Formula; Symmetry; Case; Method; Remark; Result
amorphous indium zinc oxide with an atomic In:Zn ratio of 1:5; -; "Zn atom (bonded to 4 O; 1.85 Å from the defect) at an O vacancy (charge +2; the missing O was bonded to 4 Zn; nearest metals Zn at 1.9 Å, Zn at 1.9 Å, Zn at 2.1 Å, Zn at 2.3 Å and Zn at 3.4 Å)"; r²SCAN; "not checked against measurements; a learned potential made the glass; includes a lasting rearrangement of the glass; without the cell's charged background, about 0.2 eV higher per unit of positive charge; with the core hole its sign may differ"; "initial-state Zn 1s binding-energy shift (relative to its element's mean in the defect-free film) 0.45 eV; initial-state Zn 1s binding-energy shift (relative to the same atom without the defect) 0.53 eV"
amorphous phase of In-Ga-Zn-O with 2:1:1 cation stoichiometry; -; "O atom (bonded to 1 In, 1 Ga and 1 Zn; 3.40 Å from the defect) at an O vacancy with one H 3.7 Å away (charge -1; as H on metal; the missing O was bonded to 1 In, 1 Ga and 1 Zn; the metals nearest to the vacant site are In at 2.2 Å, In at 2.6 Å, Ga at 3.3 Å, Zn at 3.6 Å and Ga at 3.8 Å)"; r²SCAN; "not checked against measurements; a learned potential made the glass; it may ionize in a larger cell; metals trap two of the electrons, and in HSE06 such forms are almost never as stable as charge +1; includes a lasting rearrangement of the glass; without the cell's charged background, about 0.2 eV higher per unit of positive charge; with the core hole its sign may differ"; "initial-state O 1s binding-energy shift (relative to its element's mean in the defect-free film) -0.58 eV; initial-state O 1s binding-energy shift (relative to the same atom without the defect) -0.52 eV"
argutite (GeO2); -; Nb_Ge defect, ground-state structure at each charge state q; HSE; not checked against measurements; relaxation volume (charge 0) 7.9 Å³
amorphous indium gallium oxide with an atomic In:Ga ratio of 1:2; -; O atom (bonded to 2 In and 2 Ga at 1.93 to 2.32 Å) (the lower in coupling of 2 such), defect-free, melt-quenched sample 4; HSE06 on r2SCAN geometries; "such values missed their lab check; a learned potential made the glass"; quadrupole coupling C_Q of ¹⁷O 2.05 MHz
zincblende CdTe; F-43m; Cl_Te defect; DD-RSH-CAM; "spin-orbit coupling matters here, and is left out; a charge may not be stable; this method missed its lab check"; "transition level above valence band (+1/-1) 1.95 eV; transition level below conduction band (+1/-1) 0.01 eV"
Ru; P6_3/mmc; atomic silicon adsorbed on the (0001) surface, unreconstructed vicinal (01-19), ⟨terrace width⟩ = 10.5 Å, A-B alternating steps, B step close-packed with triangular microfacet, linear density one Si per 8.1 Å of step, Si at the step with 1, 2 and 2 Ru neighbours at the step foot, terrace and step edge respectively; GGA-PBEsol; converged only to about 0.04 eV; change in the work function from the clean surface's 0.05 eV
anatase polymorph of TiO2 with 3 Sb and 1 Li incorporated substitutionally at Ti sites for every 16 formula units; -; stress-free C2 structure, lowest-energy arrangement identified; GGA-PBEsol; not checked against measurements; "lowest zone-center optical phonon (48-atom cell, no LO-TO splitting) 66 cm-1; highest zone-center optical phonon (48-atom cell, no LO-TO splitting) 868 cm-1"
defective α-AlF3(01-12) surface with one AlF3 added as an ad-unit; -; reaction Al(OH)* + F* + H2O(g) → Al(OH)2* + HF(g) at the added Al atom (originally bonded to 5 F), A = 1.92 nm² per surface cell; HSE06-D3(BJ)//r2SCAN+rVV10; not checked against measurements; reaction energy of the ligand's uptake 0.07 eV
gaseous TiEt4; -; name: tetraethyltitanium; r2SCAN-D4//ωB97X-D3(BJ); not checked against measurements; "vertical ionization energy 8.10 eV; adiabatic ionization energy (the cation is rearranged) 7.22 eV; vertical electron affinity 0.10 eV; adiabatic electron affinity 0.40 eV; anion vertical detachment energy 0.64 eV"
gas-phase dissociative ionization e⁻ + HfCpBr2 → HfCpBr⁺ + Br + 2 e⁻; -; -; CCSD(T)//ωB97X-D3(BJ); not checked against measurements; thermochemical threshold energy at 0 K 11.08 eV
subsurface P interstitial in CoSi2(110) (Co/Si termination); -; 1.2 P atoms/nm², lowest-energy site 2.15–4.3 Å below the surface; RPBE on rescaled rev-vdW-DF2 geometries; the same calculation in rev-vdW-DF2 missed its lab check on pure metals; "absorption energy (P taken from gaseous PH3 minus 3/2 H2, negative if exothermic) 2.54 eV; energy relative to P on the surface 3.22 eV"
amorphous indium gallium oxide with an atomic In:Ga ratio of 1:1; -; "21 non-hydroxyl O atoms (those within 4 Å of the defect) at an O vacancy holding two H (charge +2; as one H on metal and a hydroxyl; the missing O was bonded to 2 In and 2 Ga; nearest metals Ga at 2.0 Å, In at 2.3 Å, Ga at 2.3 Å, In at 3.0 Å and In at 3.3 Å)"; r²SCAN; "not checked against measurements; a learned potential made the glass; without the cell's charged background, about 0.2 eV higher per unit of positive charge"; mean initial-state O 1s binding-energy shift (relative to the same atoms without the defect) 0.14 eV
interstitial H near the interface of Si3N4 on Si(111); -; 4.1 Å into the Si from interface 2, bonded to 2 Si at charge +1, bonded to 1 Si at charge -1, Fermi level at the VBM of Si, against H2 molecules; r²SCAN; "one site in one model; not checked against measurements"; "formation energy (charge +1) 0.85 eV; formation energy (charge 0) 1.40 eV"
amorphous phase of In-Ga-Zn-O with 1:2:1 cation stoichiometry; -; "Ga atom (bonded to 5 O; 3.39 Å from the defect) at an O vacancy with one H 3.5 Å away (charge -1; as H on metal; the missing O was bonded to 1 In and 2 Ga; the metals nearest to the vacant site are In at 1.5 Å, Ga at 1.7 Å, In at 2.6 Å, Ga at 2.9 Å and Ga at 3.2 Å)"; r²SCAN; "such values missed their lab check; a learned potential made the glass; metals trap two of the electrons, and in HSE06 such forms are almost never as stable as charge +1"; "quadrupole coupling C_Q of ⁷¹Ga 16.3 MHz; field-gradient asymmetry η 0.81"
thermally activated (plasma-free) ALD of TaSi2 on TaSi2(10-12) with Si termination, exposures in the order Ta(CH3)3Cl2, SiCl4, H2; -; doses: 10 Pa for 2 s then 100 Pa for 10 s then 100 Pa for 10 s, with 5 s purges; a mean-field microkinetic model on optB88-vdW//rev-vdW-DF2 (worse than guessing on published processes); "this model missed its lab check; the model has no sink for the precursor's carbon, so any that stays limits growth; some by-products' volatility is assumed; saturation is unsure, as dense layers rebuild the surface; no growth of TaSi2, with solid TaC favoured; that may be false, as this functional puts deposition too far uphill; not yet steady"; "net Si growth per cycle (200 °C) -0.034 atoms/nm²; net Ta growth per cycle (200 °C) 0.00 atoms/nm²; net Si growth per cycle (300 °C) -0.27 atoms/nm²; net Ta growth per cycle (300 °C) -0.13 atoms/nm²"
Al1 Ti1; P4/mmm; freestanding (110) thin film (t = 2.95 nm), 21 atomic layers thick, Al-terminated on both sides, indices refer to the four-atom unit cell; PBEsol on rescaled r2SCAN geometries; functionals differ widely on its moments; density of states at the Fermi level 0.875 states/(eV atom)
amorphous In-Zn oxide (In:Zn = 1:2); -; "O atom (bonded to 1 In and 3 Zn; to 4 Zn without the defect; 2.11 Å from the defect) at an O vacancy (charge +2; the missing O was bonded to 1 In and 3 Zn; nearest metals Zn at 1.6 Å, Zn at 2.2 Å, Zn at 2.2 Å, In at 3.2 Å and In at 3.3 Å)"; r²SCAN; "such values missed their lab check; a learned potential made the glass; includes a lasting rearrangement of the glass"; "quadrupole coupling C_Q of ¹⁷O 2.03 MHz; field-gradient asymmetry η 0.47"
aqueous conversion of [Sn(C2O4)(OH)]⁻ (distorted trigonal pyramidal, singlet, ligand bound by 2 carboxyl O) to [Sn(C2O4)(OH)(H2O)]⁻ (seesaw, singlet, ligand bound by 2 carboxyl O); -; "balanced by liquid water; ligand, in any protonation state: oxalate"; PBE0-D3(BJ)/SMD//B3LYP-D4 with no outer waters; not checked against measurements; standard Gibbs energy change at 25 °C 9.1 kJ/mol
h-BN; P6_3/mmc; B_N-C_N, using measured cell parameters, net charge -1; r²SCAN; -; "Bader charge of B (one atom 1.0 Å from the defect's centre) 1.25 e; Bader charge of B (one atom 1.2 Å from the defect's centre) 0.67 e; Bader charge of B (one atom 1.9 Å from the defect's centre) 2.12 e; Bader charge of B (one atom 2.0 Å from the defect's centre) 1.00 e; Bader charge of N (mean over 2 atoms 2.3 Å from the defect's centre) -2.23 e; Bader charge of B (one atom 2.6 Å from the defect's centre) 2.09 e"
amorphous In2O3 (a-In2O3); -; "In atom (bonded to 5 O; to 6 O without the defect; 3.42 Å from the defect) at interstitial H (charge -1; as a hydroxyl; nearest metals In at 2.5 Å, In at 2.7 Å, In at 2.8 Å, In at 2.9 Å and In at 2.9 Å)"; LAK on r2SCAN geometries; "such values missed their lab check, which had only other elements; a learned potential made the glass; it may ionize in a larger cell; metals trap two of the electrons, and in HSE06 such forms are almost never as stable as charge +1; includes a lasting rearrangement of the glass; the sign means little, as η is near 1"; quadrupole coupling C_Q of ¹¹⁵In -179 MHz
amorphous indium zinc oxide with an atomic In:Zn ratio of 2:1; -; "In atom (bonded to 5 O; 3.57 Å from the defect) at interstitial H (charge +1; as a hydroxyl; nearest metals Zn at 2.5 Å, In at 2.6 Å, In at 2.7 Å, In at 3.1 Å and Zn at 3.1 Å)"; r²SCAN; "such values missed their lab check, which had only other elements; a learned potential made the glass; includes a lasting rearrangement of the glass"; "quadrupole coupling C_Q of ¹¹⁵In 277 MHz; field-gradient asymmetry η 0.36"
α-Ge; -; In_Ge-Va_Ge, at the measured lattice, charge 0, spin 1/2, about C2h symmetry, nucleus: Ge with 3 Ge at 2.46 to 2.50 Å and 1 In at 2.87 Å, with the most spin, mean of 2 alike; DD-PBE0 on HSE06 geometries; "probably depends on the cell's size; sensitive to the k-mesh"; net spin on the atom (in its Voronoi cell) 0.107 electrons
Aurivillius-phase SrBi2Ta2O9; Cmc2_1; F_i defect; r²SCAN; "the spin is unsure; a lower state may be missing"; unpaired electrons (charge -1) 0.0
a free-standing (100) film of 6 cation layers cut from non-polar orthorhombic (Pbcn) Hf0.5Zr0.5O2; -; indexed on a 4.9 × 5.7 × 5.2 Å cell, Hf and Zr in alternate planes, at -3% biaxial strain, bare; r2SCAN+rVV10; "not checked against measurements; it may have no barrier to the lower form; only metastable"; "mean bond length of O bound to 2 cations (at the face with the lower vacuum level) 1.98 Å; mean Bader charge of O bound to 2 cations (at the face with the lower vacuum level) -1.21 e; mean bond length of O bound to 4 cations (at the face with the lower vacuum level) 2.26 Å; mean Bader charge of O bound to 4 cations (at the face with the lower vacuum level) -1.38 e"